First-principles data

| formula | symmetry | functional | formation energy [eV per atom] |
|---|---|---|---|
| SnNa2F6 | P42/mnm, #136 | r2SCAN+rVV10 | -2.97 |
| TlPt5Si | P4/mmm, #123 | DFT (r2SCAN) | -0.38 |
| Ca2SbBr | R-3m, #166 | r2SCAN+rVV10 | -1.60 |
| ScOBr | C2/m, #12 | r2SCAN+D4 | -3.06 |
| elpasolite AlLiK2F6 | - | DFT (r2SCAN) | -3.49 |
| SnLa3N | Pm-3m, #221 | DFT (r2SCAN) | -1.15 |
| L10 PtCo | - | DFT (r2SCAN) | -0.14 |
| D019 WIr3 | P63/mmc | DFT (PBE) | -0.35 |